Computed values

crystal, functional, remark, result
a-Ge47Te37Se16, r²SCAN+rVV10, a learned potential made the glass, mass density ρm 5.249 g/cm³; Young's modulus of elasticity 26.6 GPa; average number of nearest neighbors per atom 2.96; average nearest-neighbor bond length 2.649 Å; formation energy per atom (E_form) 0.00750 eV/atom
amorphous Zr34Hf33Y33 oxide, r²SCAN+rVV10, a learned potential made the glass, mass density ρm 6.698 g/cm³; Young's modulus of elasticity 143 GPa; avg. CN of cations 6.48; average nearest-neighbor bond length 2.185 Å; formation energy per atom (E_form) -3.77 eV/atom